Computed values

According to r2SCAN, AlSiCN (space group P3m1, #156) (remark: signs depend on the cell's orientation) has a second-harmonic coefficient (d33) of 1.16 pm/V.